We ran r²SCAN+rVV10 on monoclinic NbS8Se2W4 (Cm, No. 8) and found that its unit cell dimension a is 27.26 angstrom, its b is 3.239 angstrom, its unit-cell parameter c is 6.491 angstrom, its theoretical density is 7.318 g/cm^3, its mean distance to the closest neighbouring atom is 2.424 angstrom and its lattice angle β of the conventional cell is 100.2 deg.
When La3Cu4Al2In2 (Fmm2) is calculated with PET-OMat-S (machine-learned potential), the K0 is 68 GPa.